Computed values

| compound | case | method | remark | result |
|---|---|---|---|---|
| OH-covered a-SiO<sub>2</sub> with 4.1 OH nm⁻² | reaction O-H* + SiMe3(OEt) → O-SiMe3* + EtOH (first ligand exchange), in-plane supercell area 1.45 nm² | transition-state theory on HSE06-D3(BJ)//r2SCAN+rVV10 | r2SCAN+rVV10 missed its lab check on barriers; one patch of a glass that a learned potential made | log10 of the rate constant in s⁻¹ from the adsorbed state at 100 °C -7.0; log10 of the rate constant in s⁻¹ from the adsorbed state at 200 °C -3.1; log10 of the rate constant in s⁻¹ from the adsorbed state at 300 °C -0.5; log10 of the rate constant in s⁻¹ from the adsorbed state at 400 °C 1.3 |
| otherwise Br-covered Si(001)-2×1 | reaction Si2H6(g) → SiH3* + SiH3* (dissociative adsorption) at the two atoms of one dimer (bare Si and bare Si), 2.36 nm² cell | transition-state theory on HSE06-D3(BJ)//r2SCAN+rVV10 with a ωB97M-V cluster correction | r2SCAN+rVV10 missed its lab check on barriers | log10 of the rate constant in s⁻¹ from the adsorbed state at 800 °C 8.2; log10 of the rate constant in s⁻¹ from the adsorbed state at 1000 °C 8.8 |